Calculated properties

BaGa2Al2O7 in R32 by N12 → atomic volume 17.9 Å3/atom
Pd3S in Cmcm, +3% uniaxial strain along [100] by HSE06 → atomic volume 15.6 Å3/atom